First-principles data

- reaction Ru(tmm)(CO)3* → Ru(CH2C(CH)CH2)(CO)3* + H* on Ru(10-15) precovered with 11.8 H per nm², 1.69 nm² cell, tmm: trimethylenemethane: harmonic transition-state theory on RPBE//rev-vdW-DF2 (remark: a ligand is bound by another atom than usual; may be too fast, as any rise to the separated fragments isn't counted) log10 k<sub>f</sub>(200 °C) in s⁻¹ 2.7, log10 k<sub>f</sub>(300 °C) in s⁻¹ 4.5, log10 k<sub>f</sub>(400 °C) in s⁻¹ 5.8
- α-quartz SiO<sub>2</sub>(10-10) surface with 7.6 vicinal Si-OH groups per nm², etch step (*O)3Si(OH) + H2O(g) → (*O)2Si(OH)2 + *OH (H2O breaking the Si-O back bond, with a neighbouring group of the surface as the proton's relay), 1.31 nm² surface cell: HSE06-D3(BJ)//r2SCAN+rVV10 (remark: r2SCAN+rVV10 missed its lab check on barriers) energy barrier from the adsorbed reactants to the transition state 2.66 eV, relative TS energy (separated reactants = 0) 2.03 eV, reverse barrier 0.57 eV
- reaction Ti(N(CH3)2)2Cl2* → Ti(N(CH3)2)Cl2* + N(CH3)2* on Si/Ti-terminated C54-TiSi2(131) (axes a < b < c): rev-vdW-DF2 (remark: this method puts whole depositions too far uphill) ΔE<sub>r</sub> (each adsorbed species calculated separately) -0.84 eV
- RuTi (Pm-3m), Sb migration by the vacancy mechanism, on Ru's site, paired with a vacancy of Ru: r2SCAN (remark: this method missed its lab check; a structure wasn't relaxed in its final electronic state; an upper bound) activation energy of diffusion at a fixed vacancy concentration 4.00 eV